amorphous InGaZnO4 cooled from the melt at 3 K/ps, O atom (bonded to 1 Ga and 3 Zn at 1.88 to 2.09 Å), defect-free, quenched sample 8 | r2SCAN (remark: such values missed their lab check; a learned potential made the glass) | ¹⁷O C_Q 1.92 MHz | EFG asymmetry parameter η 0.53